Q: What does LDA give for Zn substituting for In (next to 4 As) in In5As3S3 [Pm] (1 in 15) (remark: doubtful)?
A: The net spin magnetic moment per cell is 0.004 Bohr magnetons and the largest single-site spin moment (m_max) is 0.001 Bohr magnetons.

Q: What does PET-OMAD-S (machine-learned potential) give for Zr₂Ru₃PdSi₃ [Amm2, No. 38]?
A: The bulk elastic modulus is 199 GPa.

Task: estimate the HSE06 result for As substituting for Sn (next to 2 Ge and 2 Sn) in Si2GeSn [Pmm2] (1 in 8).
Answer: density of states N(E) averaged over approximately E_F ± 0.4 eV 0.141 states/eV per atom

Q: What does r2SCAN give for a cadmium substitutional on niobium (Cd_{Nb}) (7-fold site) in Nb₃B₄ [C2/m, No. 12] (on 1 of 15 sublattice sites)?
A: The a-axis length is 4.570 Å, the unit-cell edge length b is 14.16 Å, the unit-cell edge length c is 3.131 Å, the mean dopant-site bond length (CN = 7) is 2.511 Å and the change in cell volume per atom is 0.747 %.

Q: What does HSE06 give for the (010) facet of Pb₄SnS₂Se₃ [Cm, No. 8] (6.4-Å-thick slab)?
A: The ionization potential (IP) is 4.71 eV.

Task: estimate the r2SCAN result for LiMg3Rh4Zn4 [Cm].
Answer: volumetric mass density 7.330 g/cc, ⟨d_NN⟩ 2.618 Å, a-axis length 6.125 Å, unit-cell edge length b 8.461 Å, unit-cell edge length c 6.758 Å and β (conventional cell) 103.1 deg

Q: What does r2SCAN give for a chlorine substitutional on selenium (Cl_{Se}) in a sheet of PtSe₂ (Cl doping level: 4.17%)?
A: The work function Φ is 4.62 eV.

Task: estimate the HSE06 result for Te substituting for Se in BeZn3Se4 [P-43m] (1 in 16).
Answer: computed widest DOS gap near the Fermi level E_F 2.797 eV and computed HOMO-LUMO energy gap ΔE_HL 2.797 eV

Q: What does PET-OMat-S+D3(BJ) (machine-learned potential) give for neutral indium on the aluminum site (In_{Al}) in In₂GaAl₃As₆ [P31m, No. 157] (36-atom simulation cell, with respect to the elemental phases)?
A: The energy of formation is 0.46 eV.

Task: estimate the r2SCAN result for neutral carbon in an interstitial position (Cᵢ) in SrMg₂In₉ [P4/mmm, No. 123] (periodic cell with 24 atoms).
Answer: largest displacement of a host atom 0.104 Å

Task: estimate the HSE06 result for the (100) facet of SnSe₃ [P2₁/m, No. 11] (11.2-Å-thick slab).
Answer: ionization potential (IP) 4.93 eV

Task: estimate the r2SCAN result for Ca₆CoNiMn₂O₁₂ [R32, No. 155] (remark: not the ground state).
Answer: volumetric mass density 4.338 g/cc, ⟨d_NN⟩ 2.044 Å, a-axis length 9.126 Å, unit-cell edge length c 10.51 Å, average distance d_avg from Co to the 6 nearest atoms 2.126 Å and average distance d_avg from Ni to the 6 nearest atoms 2.127 Å

Task: estimate the r2SCAN result for the (110) facet of AuGeP₂ [I-42d, No. 122] (7.8-Å-thick slab).
Answer: electron affinity (EA) 5.08 eV

Q: What does HSE06+D3(BJ) give for Na substituting for In (6-fold site) in In3Se4 [R-3m] (1 in 12)?
A: The density of states N(E) averaged over approximately E_F ± 0.4 eV is 0.087 states/eV per atom.

Task: estimate the r2SCAN result for Ag₈Si [C2/m, No. 12] (remark: doubtful).
Answer: density of states N(E) averaged over approximately E_F ± 0.4 eV 0.254 states/eV per atom

Q: What does HISS give for a (10-10) film of Hf6Sn2Ge (about 13 Å thick (on the ordered crystal's own axes), with Pb for the outermost Sn)?
A: The computed energy band gap is 0.00 eV.

Q: What does PBEsol give for Ir₅Pt [P4/mmm, No. 123]?
A: The stiffness matrix element C33 is 571.9 GPa, the stiffness matrix element C44 is 221.5 GPa, the ν_H is 0.269, the longitudinal wave speed c_L in a polycrystal is 5.305 km/s, the polycrystalline transverse sound velocity is 2.980 km/s and the θ_D from the mean sound velocity is 407.6 K.

Task: estimate the MS0 result for NbMoO₅ [P4/nmm, No. 129].
Answer: density of states N(E) averaged over approximately E_F ± 0.4 eV 0.326 states/eV per atom

Q: What does vdW-DF3-opt1 give for the (010) facet of La₂ZnSi [P2₁/m, No. 11] (10.3-Å-thick slab)?
A: The work function Φ is 3.06 eV.

Q: What does HSEsol give for the (110) facet of NbNi₂ [Cmcm, No. 63] (7.7-Å-thick slab)?
A: The density of states N(E) averaged over approximately E_F ± 0.2 eV is 0.270 states/eV per atom.

Q: What does HSE06 give for the (001) facet of BaTiO₃ [P2₁/m, No. 11] (18.9-Å-thick slab)?
A: The computed energy band gap is 5.21 eV.
As measured, bulk BaTiO3 (tetragonal, P4mm) has a band gap of 3.3 eV.

Q: What does PET-MAD-S 1.6 (machine-learned potential) give for HfZr₃SiC₂ [Cmcm, No. 63]?
A: The formation energy from the elements is -0.94 eV per atom.

Q: What does r²SCAN+SOC give for the (100) facet of Hf₂ZrN [Cmmm, No. 65] (4.8-Å-thick slab)?
A: The density of states N(E) averaged over approximately E_F ± 0.2 eV is 1.096 states/eV per atom.

Q: What does WC give for Zr₂Ta₂NbFe [C2/m, No. 12]?
A: The density of states N(E) averaged over approximately E_F ± 0.4 eV is 0.887 states/eV per atom.

Q: What does vdW-DF2 give for Ir₂Co₄Pt [C2, No. 5]?
A: The density of states N(E) averaged over approximately E_F ± 0.4 eV is 1.488 states/eV per atom, the spin polarization ratio near the Fermi energy is -15.46 % and the largest single-site spin moment (m_max) is 1.558 Bohr magnetons.

Task: estimate the HSE06 result for N substituting for O (site 1 of 4) in TiI2O7 [Cmc21] (1 in 28) (remark: doubtful).
Answer: computed widest DOS gap near the Fermi level E_F 1.439 eV

Task: estimate the r2SCAN result for the (10-10) surface of TiTa2Mo6 [P-31m] (13.3 Å film).
Answer: ⟨d_NN⟩ 2.655 Å, vertical distance between the film's topmost and bottommost nuclei 11.17 Å and minimum atomic pair distance r_min 2.586 Å

Q: What does r2SCAN give for the (100) facet of Fe₅Ni₇ [C2/m, No. 12] (10.5-Å-thick slab)?
A: The density of states N(E) averaged over approximately E_F ± 0.2 eV is 0.650 states/eV per atom, the spin polarization ratio near the Fermi energy is -62.42 % and the largest single-site spin moment (m_max) is 3.251 Bohr magnetons.

Task: estimate the r2SCAN result for the (11-20) facet of YbAl₂Si₂ [P-3m1, No. 164] (8.3-Å-thick slab).
Answer: ⟨d_NN⟩ 2.557 Å, vertical distance between the film's topmost and bottommost nuclei 6.524 Å and minimum atomic pair distance r_min 2.444 Å

Q: What does PBEsol give for the (100) facet of CsAuClF₂ [C2/m, No. 12] (9.4-Å-thick slab)?
A: The electron affinity (EA) is 4.78 eV.

Task: estimate the r2SCAN result for a tantalum substitutional on calcium (Ta_{Ca}) in CaPd₂Ga₃ [P6/mmm, No. 191] (on 1 of 6 sublattice sites).
Answer: density of states N(E) averaged over approximately E_F ± 0.4 eV 0.376 states/eV per atom

Q: What does PBEsol give for neutral phosphorus on the antimony site (P_{Sb}) (site 2 of 4) in GaAl₂PSb₂ [P1, No. 1] (24-atom simulation cell, with respect to the elemental phases)?
A: The energy of formation is -0.79 eV.